Calculated properties

| crystal | symmetry | case | method | separation of the chromium–silicon neighbours most extended by the load at 0% applied tensile strain [Å] | separation of the chromium–silicon neighbours most extended by the load at 1% applied tensile strain [Å] | separation of the chromium–silicon neighbours most extended by the load at 2.5% applied tensile strain [Å] | separation of the chromium–silicon neighbours most extended by the load at 5% applied tensile strain [Å] | separation of the chromium–silicon neighbours most extended by the load at 7.5% applied tensile strain [Å] | separation of the chromium–silicon neighbours most extended by the load at 10% applied tensile strain [Å] |
|---|---|---|---|---|---|---|---|---|---|
| hexagonal chromium disilicide | P6<sub>2</sub>22, hexagonal | C40 structure, uniaxial tension along [2-1-10], all other stress components relaxed | r²SCAN | 2.518 | 2.539 | 2.569 | 2.621 | 2.674 | 2.728 |